First-principles data

Within rev-vdW-DF2, carbon adatom on Si-terminated TaSi2(10-12) bearing 15.7 preadsorbed Si atoms per square nanometre (1.53 nm² cell) (remark: the surface itself rearranges; the layer rearranges into a lower form than its reference; an adsorbed state may be short-lived; the layer has a lower arrangement that the search missed; the layer is metastable) is found to have a nearest-neighbour C_ads–Si_surf distance of 1.82 Å.